Simulation summary

G0W0@r2SCAN, before the exciton predicts that LiKSi2O5 (space group P21) has a computed G0W0 band gap without excitonic effects of 8.33 eV. G0W0@r2SCAN, before the exciton gives beta-MoMgO4 a computed G0W0 band gap without excitonic effects of 6.50 eV. G0W0@r2SCAN, before the exciton predicts that Al7BN8 (space group Cm) has a computed G0W0 band gap without excitonic effects of 5.83 eV. G0W0@r2SCAN, before the exciton gives Ba6Y2Al4O15 (space group P2/c) a computed G0W0 band gap without excitonic effects of 6.34 eV. G0W0@r2SCAN, before the exciton gives AlCsO2 (space group Fd-3m) a computed G0W0 band gap without excitonic effects of 7.41 eV. G0W0@r2SCAN, before the exciton gives La2Te2S (space group Pnma) a computed G0W0 band gap without excitonic effects of 0.95 eV. G0W0@r2SCAN, before the exciton gives wolframite-type ScNbO4 (space group P2/c) a computed G0W0 band gap without excitonic effects of 5.48 eV.